| Compound | Symmetry | Method | Formation energy [eV/atom] |
|---|---|---|---|
| Pd5Hg3 | Cmmm | r2SCAN meta-GGA | -0.21 |